First-principles data

A surface Ti atom (bonded to 5 O, and to F of the adsorbate; 1.6 Å below the adsorbate-free surface's top heavy atom; one of 2 alike) beside reacted XeF2 (split into Xe (with no bond to the surface) and 2 × F (on Ti)) on hydroxylated anatase TiO2(001) at a terminal OH coverage of 4.7 nm⁻² (coverage 0.78 per nm²) was studied in HSE06 ΔSCF on r2SCAN+rVV10 geometries (remark: its lab check passed, but had no case like this; the real surface's full reconstruction is left out; other products may be lower; less sure for a transition metal in a compound), where its Ti 2p3/2 CLS relative to the substrate component equals -0.05 eV.
A Ga atom (bonded to 4 O; 3.87 Å from the defect) at an O vacancy (charge 0; the missing O was bonded to 1 Ga and 2 Zn; nearest metals Zn at 1.3 Å, Ga at 1.6 Å, Ga at 2.8 Å, Zn at 2.9 Å and Zn at 3.4 Å) in amorphous phase of In-Ga-Zn-O with 1:3:6 cation stoichiometry was studied in r2SCAN (remark: not checked against measurements; a learned potential made the glass; with the core hole its sign may differ), where its initial-state chemical shift of the Ga 1s binding energy from its mean in the defect-free film equals 0.28 eV and its initial-state Ga 1s core-level binding energy shift relative to the same atom in the defect-free structure equals -0.07 eV.
Within r2SCAN+rVV10//rev-vdW-DF2, I elimination from adsorbed SiF2I2 to adsorbed SiF2I on Si-terminated ZrSi2(021) (lattice axes c < a < b) (remark: the same calculation in rev-vdW-DF2 missed its lab check; the saddle has no imaginary mode on a rigid slab; the saddle is mainly another motion than the bond's breaking) is found to have an activation energy from the adsorbed reactant of 0.07 eV and an E_TS relative to the gas-phase reactant of -0.49 eV.
Au on Hf's site in HfZrO4 (Pc) (net spin 0 μB at charge -1 and 1 μB at charge -2) was studied in HSE06 (remark: the host also self-traps holes; such energies were too low in their lab check), where its vertical transition energy for radiative hole capture, initial charge state -2 equals 1.72 eV and its optical ionization energy (vertical) for hole detrapping from charge -1 equals 4.31 eV.
a regular Zn atom (as a self-trapping site) near the interface of amorphous HfO2 on amorphous InGaZn4O7 (4.4 Å into the amorphous InGaZn4O7 from interface 2, at a site bonded to 4 O, Fermi level at the VBM of amorphous InGaZn4O7) was studied in r2SCAN (remark: one site in one model; not checked against measurements), where its formation energy of the 0 charge state from the as-built neutral site equals 0.00 eV.
Y on Ge's site next to interstitial H in alpha-quartz GeO2 (P3121) (charge +1, spin 1/2, about C1 symmetry, nucleus: O with 1 Ge at 1.79 Å and 1 Y at 3.03 Å, with the most spin) was studied in HSE06 (remark: a lower, rearranged state exists), where its ¹⁷O Fermi contact term equals -37.7 MHz, its anisotropic part b of the ¹⁷O hyperfine interaction (A∥ = a_iso + 2b) equals -138 MHz, its C_Q(¹⁷O) equals -14.5 MHz, its quadrupole asymmetry parameter equals 0.83, its integrated spin magnetization in the atom's Voronoi volume equals 0.956 electrons and its integrated s spin density inside the atomic PAW sphere equals 0.012 electrons.
Within transition-state theory on RPBE with PBEsol's prefactor, a single Bi atom adsorbed at the B step edge (triangular microfacet) of Pd(111) (remark: the same calculation in r2SCAN+rVV10 missed its lab check on barriers; the slab's magnetism may be an artefact) is found to have a hopping rate per path for step descent at 25 °C of 0.12 s⁻¹, a hopping rate per path for step descent at 100 °C of 50 s⁻¹, a hopping rate per path for step descent at 250 °C of 50000 s⁻¹ and a hopping rate per path for step descent at 400 °C of 2.3e+06 s⁻¹.
Within ωB97M-V/SMD//B3LYP-D4 with 12 explicit outer waters, the aqueous half-reaction [WO2Cl2(OH)2]²⁻ + e⁻ ⇌ [WO3Cl2]³⁻ + H2O (remark: the method's mean absolute error on like measurements is 0.19 V; a species may have a lower form) is found to have a standard redox potential (vs. SHE) of -1.68 V.
A defect pair of a N atom occupying an O lattice site and a Zn atom occupying a Ga lattice site in β-gallium oxide (C2/m, No. 12) (charge +2, spin 1, on the Ga site with 4 O at a mean 1.84 Å and the O site with 3 Ga at a mean 1.91 Å, about C1 symmetry, nucleus: Zn with 3 O at 1.85 to 1.91 Å and 1 N at 2.20 Å, part of the defect, 2.2 Å from the atom with the most spin) was studied in PBEsol on HSE06 geometries (remark: the ground state is unsure; the isotropic part lacks core polarization), where its ⁶⁷Zn isotropic hyperfine interaction A_iso equals -3.15 MHz and its ⁶⁷Zn anisotropic hyperfine constant b (A∥ = a + 2b) equals 3.26 MHz.
Within PW6B95-D3(BJ)//ωB97X-D3(BJ), the gas-phase ligand exchange Ni(dmap)2 + SiH(CH3)3 → NiH(dmap) + Si(CH3)3(OCH(CH2N(CH3)2)(CH3)) (dmap: 1-dimethylamino-2-propoxide) (remark: not checked against measurements) is found to have a heat of reaction ΔH at 298 K of 67.9 kJ mol⁻¹.
Within ωB97X-D3(BJ), the product complex of the gas-phase protolysis Ir(hfac)(CO)2 + CH3OH → Ir(CH3O)(CO)2 + Hhfac (singlet; Hhfac: hexafluoroacetylacetone (enol), hfac: hexafluoroacetylacetonate) is found to have a ΔS(298 K, 1 bar) relative to separated reactants of -171.0 J/(mol K) and a Hirshfeld group charge Q of the atoms originating from the first reactant of 0.06 e.
Within HSE06, an O vacancy with added N near the interface of orthorhombic Hf0.5Zr0.5O2(100) on amorphous Al2O3 (0.7 Å into the amorphous Al2O3 from interface 1) (remark: one site in one model; the passivant doesn't stay bonded at the defect) is found to have a total spin magnetization in charge state +4 of 1 μB, a length of the shortest bond formed by the N atom, with O, charge state +4 of 1.353 Å, a q_IAO(N), charge state +4 of 0.15 e and a largest local magnetic moment by Hirshfeld analysis, on N, charge state +4 of 0.62 μB.